DFT results

[r2SCAN meta-GGA] Ag2NiCr3Se8 (#166): nearest neighbours (Ni–Se) = 2.46 Å, nearest neighbours (Cr–Se) = 2.51 Å, nearest neighbours (Ag–Se) = 2.54 Å
[r2SCAN meta-GGA] Y2PdAl8 (P4/mmm): formation energy = -0.51 eV per atom